DFT results

Ho1 In1 S2 [R-3m] by a search for surface states (r²SCAN+rVV10) (remark: 4f levels left out) => calculated reach of empty surface states into the gap 0.00 eV, calculated reach of filled surface states into the gap 0.00 eV, calculated part of the gap that surface states fill 0.00 eV
As2 Ba1 O8 Sn1 [C2/m] by a search for surface states (r²SCAN) (remark: may differ on a face or cut of like energy) => calculated reach of empty surface states into the gap 0.04 eV, calculated reach of filled surface states into the gap 0.56 eV, calculated part of the gap that surface states fill 0.60 eV